Formula & Space group & System & experiment & Functional & Remark & Result \\
\hline
ordered Hf0.5Zr0.5S2 & No. 10 & freestanding sheet, 2 layers & - & HSE06@PBE & - & electron affinity (EA) 4.93 eV \\
wurtzite MgO & P63mc & (10-10) surface, 11.4 Å film & MgO (Fm-3m): mean surface energy 1.15 J/m² (surface enthalpy, heat of solution) & PBE & doubtful: it includes the strain energy of another functional's geometry & surface energy 1.43 J m⁻² \\
AlNbO4 & No. 30 & (010) surface plane, 11.5 Å film & - & r²SCAN & doubtful: it includes the strain energy of another functional's geometry & surface energy 2.01 J m⁻² \\
Ti2MnFe9N3 & P-3m1 & - & - & PBEsol & doubtful & magnetization M 0.52 Bohr magnetons per atom \\